Computed values

At the PET-OMAD-S+D3(BJ) (machine-learned potential) level, Ga2In3P4As in Imm2 shows an enthalpy of formation of -0.21 eV atom⁻¹.

At the DFT-PBEsol level, the (10-11) surface of BaCd2Sb2 in P-3m1 (3.7 Å film) (remark: doubtful: it includes the strain energy of another functional's geometry) shows a specific surface energy of 0.46 J/m2.

At the DFT-PBEsol level, a (001)-oriented surface of NaCl-type HfC (4.6 Å thin film) (remark: doubtful) shows a WF of 3.10 eV. When HfC (Fm-3m) is measured, the work function is 3.4 eV.

At the DFT-PBE level, Fe substituting for Ni (Fe_Ni) (6-fold site) in CaCu5-type Ni5Y (doped with 10% iron) shows a near-Fermi-level density of states (DOS, window half-width ≈ 0.4 eV) of 1.094 states/eV per atom, a spin polarization around the Fermi energy of -38.21 %, a cell spin magnetic moment of 5.278 μB and a maximum site-projected spin moment of 2.523 μB.

According to r2SCAN+D3(BJ), Cl substituting for Se (site 1 of 4) in SiSe2 in P21/c (6.25% Cl) has a cell spin magnetic moment of 1 μB and a maximum site-projected spin moment of 0.255 μB.

At the DFT-PBE level, the (110) surface of B2 AlRu in Pm-3m (10.6 Å film) shows a mean nearest-neighbour (NN) spacing of 2.588 Å, a vertical distance between the film's topmost and bottommost nuclei of 8.449 Å and a shortest nearest-neighbor distance of 2.583 Å.

According to r2SCAN+rVV10, In3Sc2Y2N7 in Imm2 (remark: doubtful: it includes the strain energy of another functional's geometry) has an enthalpy of formation of -1.20 eV atom⁻¹.

According to SevenNet-l3i5 (machine-learned potential), Pt3Se2Te4 in Cm has a compression modulus of 21 GPa.

According to DFT-PBE, Ga3BAs4 in P-43m has an average volume per atom of 21.0 Å3/atom.

According to rev-vdW-DF2, MoTaS4 in C2/m (remark: doubtful: it includes the strain energy of another functional's geometry) has an enthalpy of formation of -1.11 eV atom⁻¹.

At the rev-vdW-DF2 level, a neutral Ru antisite on the Al site (Ru_Al) in Al2Ru4NbTi in R-3m (periodic cell with 32 atoms) shows a near-Fermi-level density of states (DOS, window half-width ≈ 0.4 eV) of 0.414 states/eV per atom.

At the DFT-PBEsol level, a (100)-oriented surface of orthorhombic perovskite RuCaO3 (8.3 Å thin film) shows a net magnetic moment μ of 0.32 μB per atom.